Calculated properties

tetragonal MgSeSn4Te4 (I4mm, tetragonal) by PET-OMat-S (machine-learned potential) => formation energy -0.41 eV atom⁻¹
HgMg3Te3Se (Pm) by DFT (r2SCAN) => mass per unit volume 4.723 g/cm³, avg. NN distance rNN 2.704 Å, cell parameter a 7.783 Å, lattice parameter b 4.518 Å, unit cell dimension c 7.786 Å, β angle of the conventional unit cell 109.3 °
In6As5Sb (P-4m2) by DFT (r2SCAN) (remark: doubtful) => c-axis lattice thermal conductivity at 300 K 11.73 W/(m K)
hexagonal Mg3N2 (P63/mmc, hexagonal), biaxially strained by -2.25% in the (0001) plane, cell otherwise fixed by DFT (r2SCAN) => elastic strain energy 13.34 meV per atom, average in-plane stress (tensile positive) -8.020 GPa
rhombohedral F6NiSc (R-3, rhombohedral), under 6 GPa by DFT (r2SCAN) (remark: without LO-TO splitting) => highest-frequency Γ mode without LO–TO splitting 623 cm⁻¹
tetragonal InLa2OZr (P4/mmm, tetragonal) by MACE-MPA-0 (machine-learned potential) => formation energy -1.32 eV atom⁻¹
tetragonal FeSi2 (P4/mmm, tetragonal), under biaxial strain of -1.6% in the (001) plane by SG4 => lowest optical-branch frequency at the BZ center (negative for an imaginary mode) 234.9 cm⁻¹
orthorhombic Ga2S3 (Pbcn, orthorhombic) by hybrid DFT (HSE06) => computed VBM–CBM gap 1.64 eV; vs observed: Ga2S3 (α, monoclinic, Cc): optical gap = 3.44 eV
GdY5Ag4Al2 (I4/mmm) by DFT (PBEsol) => mass per unit volume 6.534 g/cm³, avg. NN distance rNN 3.086 Å, cell parameter a 5.033 Å, unit cell dimension c 21.81 Å, mean bond length at the Y site for 8-fold coordination 3.097 Å, mean bond length at the Gd site for 8-fold coordination 3.144 Å
monoclinic ordered Sn0.25Ge0.75S0.25Te0.75 (Pm, monoclinic) by DFT (r2SCAN) => lowest optical-branch frequency at the BZ center (negative for an imaginary mode) 53.95 cm⁻¹
monoclinic ordered Sb2S0.5Se2.5 (C2/m, monoclinic) by DFT (PBEsol) => DOS near EF (about ±0.2 eV) 0.154 states/eV per atom
tetragonal At2Br2Cs2Pb (I4/mmm, tetragonal), under 1.5 GPa by HISS => computed VBM–CBM gap 2.62 eV